DFT results

1. Sr<sub>2</sub>NF (strontium nitride fluoride) (space group Fd-3m, cubic), nitrogen-site sulfur: r²SCAN with HSE06 band edges ε(1+/0) − E<sub>v</sub> 2.44 eV, donor ionization energy (1+/0) 0.01 eV